First-principles data

[DFT (r2SCAN)] head-to-tail 90° domain wall on the (101) plane in Pca21 Zr0.75Hf0.25O2, a twin that exchanges a and c, by the operation (c,-b,a), cations ordered with one Hf in each 12-atom cell (remark: not checked against measurements): domain wall formation energy (DWE) = 576.4 mJ/m², coherent domain-wall motion barrier per step, with O kept in its cation tetrahedron = 60.1 mJ/m², difference in polarization between the two sides of the wall, O staying in its cation tetrahedron = 71.9 μC cm⁻²
[r²SCAN-D4//ωB97X-D3(BJ)] gas-phase negative ion formation via e⁻ + RuOCl3 → RuCl3⁻ + O (remark: not checked against measurements): thermodynamic threshold (T = 0 K) = 1.13 eV
[LC-ωPBE-D3(BJ)/SMD//B3LYP-D4] aqueous oxidation of the Ge-Ge bond of GeH2(GeH3)-GeH3 (a cluster model of germanium) by peracetic acid with HF, 3 further explicit waters, etchant at 1 mol/L, its parts already together, one-step oxidation (remark: this method missed its lab check): ΔG(separated reactants → reactant complex) at 25 °C = 21.1 kJ mol⁻¹, Gibbs energy of the transition state relative to the separated reactants (2 Ge-O bonds form, Ge-Ge breaks, O-O breaks and H transfer, 25 °C) = 178.9 kJ/mol, relative Gibbs energy of the post-reaction complex (25 °C, separated reactants as zero) = -344.2 kJ mol⁻¹
[ωB97M-V//ωB97X-D3(BJ)] gaseous Ir(OH), name: hydroxoiridium (remark: not checked against measurements; a ground state's spin is unsure; not a one-electron transition, so may not be a spectrum's first strong band): anion VDE = 1.29 eV
[ωB97M-V//ωB97X-D3(BJ)] gaseous Ge(SH)2, name: bis(sulfanyl)germanium: ΔE_relax (cation, neutral geometry → cation geometry) = -0.31 eV, change in anion energy upon geometry optimization from the neutral structure = -0.30 eV
[r²SCAN ΔSCF on r²SCAN+rVV10 geometries] Ge(100)-(2×1), with one OH and one H on each dimer, and every OH on the same side of the row, C atom (in C9H24HfN3; bonded to 2 H, N and C; one of 3 alike) of the adsorbed product of the step O-H* + Hf(NEtMe)4 → O-Hf(NEtMe)3* + HNEtMe, coverage 0.78 per nm² (remark: its lab check passed, but had no case like this; the product may have lower forms): BE(C 1s) relative to E_vac of the surface prior to adsorption (single-line experimental calibration) = 290.26 eV
[LAK on r²SCAN geometries] amorphous-phase InGaZnO4, O atom (bonded to 3 In and 1 Ga; 3.47 Å from the defect) at an O vacancy holding two H (charge +2; as one H on metal and a hydroxyl; the missing O was bonded to 2 In, 1 Ga and 1 Zn; nearest metals In at 2.0 Å, Zn at 2.1 Å, Ga at 2.3 Å, In at 2.8 Å and Zn at 3.2 Å) (remark: such values missed their lab check; a learned potential made the glass; the sign means little, as η is near 1): ¹⁷O quadrupolar coupling constant C_Q = -1.46 MHz
[PBE0-D3(BJ)//ωB97X-D3(BJ)] the gas-phase dissociative electron attachment e⁻ + AsF → As⁻ + F (remark: not checked against measurements): thermodynamic threshold (T = 0 K) = 3.37 eV
[r²SCAN+rVV10//rev-vdW-DF2] decomposition of surface-bound NH3 to surface-bound NH2 and hydrogen adatom on Ir(211) (remark: not checked against measurements): ΔE of reaction with adsorbates at infinite separation = -0.71 eV
[ωB97M(2)//PBE0-D3(BJ)] the gas-phase reaction Cr(CO)5(thf) → Cr(CO)4(thf) + CO, thf: tetrahydrofuran (remark: this method missed its lab check): reaction enthalpy for bond cleavage at 298 K = 136.8 kJ mol⁻¹
[DFT (r2SCAN)] Y3Cu4Si4 (Immm), r2SCAN structure, axes a < b < c: Sharvin conductance per unit area through the (111) plane = 0.292 ×10¹⁵ S/m²
[r²SCAN + T-matrix and Boltzmann transport] cubic GaAs, vacant As lattice site, charge +3, no free-carrier scattering (remark: this method missed its lab check on dopants that give free carriers; the defect's scattering is probably a little low; a lower structure may have been missed; this charge state may not be the stable one): phononic thermal conductivity at room temperature with 1 × 10¹⁷ defects per cubic centimeter = 42.4 W m⁻¹ K⁻¹, lattice thermal conductivity at room temperature for a defect concentration of 1 × 10¹⁸ cm⁻³ = 41.2 W m⁻¹ K⁻¹, κ_lat(300 K) at a defect concentration of 1×10¹⁹ cm⁻³ = 33.2 W m⁻¹ K⁻¹, κ_latt(300 K) at a defect concentration of 1×10²⁰ cm⁻³ = 15.8 W m⁻¹ K⁻¹, κL at room temperature with 1 × 10²¹ defects/cm³ = 5.24 W m⁻¹ K⁻¹
[ωB97M-V/SMD//B3LYP-D4] aqueous cleavage of the Si-O bond of Si(OH)2-O in the ring Si(OH)2O(SiH2O)4 (a cluster model of SiO2) by water (helped by H3PO4), 3 further explicit waters, etchant at 1 mol/L, associative path (remark: this method missed its lab check): ΔG(separated reactants → reactant complex) at 25 °C = 9.8 kJ mol⁻¹, G(TS1) − G(separated reactants) for Si–O formation at 25 °C = 64.1 kJ mol⁻¹, relative Gibbs energy of intermediate 1 (adduct, 25 °C, separated reactants = 0) = 50.2 kJ mol⁻¹, free energy of intermediate 2 (an adduct) with respect to the isolated reactants at 25 °C = 86.2 kJ mol⁻¹, Gibbs free energy of TS3 (Si-O bond cleavage and H transfer) relative to the separated reactants at 25 °C = 88.8 kJ mol⁻¹, relative Gibbs energy of the post-reaction complex (25 °C, separated reactants as zero) = 33.2 kJ mol⁻¹
[r²SCAN+rVV10] hydrogenated a-SiC containing 42 atom % H (Si40C44H60 supercell), reaction Si-C + H2O → Si-OH + H-C of one molecule with one Si-C bond, at one 1.9 Å bond picked for a low transition state, with the attacked Si bonded to 4 C, and the leaving C to 4 Si at angles of 86°, 121° and 122° to the bond (remark: not checked against measurements; the glass is a bond-switching model): ΔE(free molecule + empty glass → pre-reaction complex) = -0.31 eV
[CCSD(T)//ωB97X-D3(BJ)] gas-phase dissociative ionization e⁻ + GeH3(tBu) → GeH3 + tBu⁺ + 2 e⁻ (remark: not checked against measurements): thermodynamic threshold (T = 0 K) = 9.84 eV
[DFT (r2SCAN)] amorphous Ga-Zn oxide (Ga:Zn = 1:2), Zn atom (bonded to 4 O; 3.54 Å from the defect) at an O vacancy (charge +2; the missing O was bonded to 2 Ga and 2 Zn; nearest metals Ga at 2.1 Å, Zn at 2.4 Å, Zn at 2.8 Å, Ga at 3.0 Å and Zn at 3.4 Å) (remark: not checked against measurements; a learned potential made the glass; includes a lasting rearrangement of the glass; without the cell's charged background, about 0.2 eV higher per unit of positive charge; with the core hole its sign may differ): initial-state Zn 1s binding energy relative to the average for zinc in the defect-free film = 0.39 eV, initial-state ΔBE(Zn 1s) vs. the same atom without the defect = 0.31 eV
[hybrid DFT (HSE06)] SiO2 on Si(110), Si atom (bonded to 3 Si at 2.36 to 2.51 Å; 2.1 Å from the defect's centre; 4.4 Å into the Si from the interface) at a Si vacancy (charge 0; 4.8 Å into the Si from the interface) in a stack (remark: one small model of the interface): q_Si (IAO, ground state) = 0.00 e
[r²SCAN+rVV10//rev-vdW-DF2] the reaction cyclo[CH(SiI3)CHCHCHCH]* → cyclo[CH(SiI2)CHCHCHCH]* + I* on Si-terminated NiSi2(111) (remark: not checked against measurements): ΔE of reaction with adsorbates at infinite separation = -1.13 eV
[RPBE//rev-vdW-DF2] CH3/γ-TiAl(110) (Al-terminated), 1.37 nm² cell (remark: not checked against measurements): E_ads per adsorbate at 0.7 nm⁻² (average, negative = bound) = -1.57 eV
[HSE06 (partly with r²SCAN force constants) + T-matrix and Boltzmann transport] MgO (Fm-3m), carbon dopant on a magnesium site (CMg), charge +2, C relaxed off the site, no free-carrier scattering, 1e20 defects/cm³ (remark: the same calculation in r2SCAN missed its lab check on dopants that give free carriers; the defect's scattering is probably a little low): lattice contribution to the thermal conductivity at 200 K = 52.2 W m⁻¹ K⁻¹, lattice contribution to the thermal conductivity at 400 K = 28.5 W m⁻¹ K⁻¹, lattice contribution to the thermal conductivity at 600 K = 19.6 W m⁻¹ K⁻¹
[r²SCAN+rVV10] Mg and Zr co-doped wurtzite AlN (4.17% and 4.17% of cation sites, respectively), stress-free, one quasi-random Al44Mg2Zr2N48 cell (remark: this method missed its lab check): kt² = 8.9 %
[PBE0-D3(BJ)//ωB97X-D3(BJ)] the gas-phase dissociative ionization e⁻ + Si(OH)(OtBu) → Si(OtBu) + OH⁺ + 2 e⁻ (remark: not checked against measurements): thermodynamic threshold (T = 0 K) = 18.06 eV
[LAK on r²SCAN geometries] amorphous In-Ga oxide (In:Ga = 1:1), O atom (bonded to 1 In and 1 Ga; to 2 In and 1 Ga without the defect; 3.52 Å from the defect) at an O vacancy (charge 0; the missing O was bonded to 4 In; nearest metals In at 1.7 Å, In at 2.1 Å, In at 2.5 Å, In at 2.6 Å and Ga at 3.8 Å) (remark: such values missed their lab check; a learned potential made the glass; includes a lasting rearrangement of the glass): ¹⁷O quadrupolar coupling constant C_Q = -4.55 MHz
[r²SCAN ΔSCF on r²SCAN+rVV10 geometries] H–Si(110) (one Si–H bond per top-layer atom), F atom (bonded to Si of the surface; one of 2 alike) of reacted F2 (split into 2 × F (on Si)), coverage 0.80 per nm² (remark: other products may be lower): BE(F 1s) relative to E_vac of the surface prior to adsorption (single-line experimental calibration) = 690.59 eV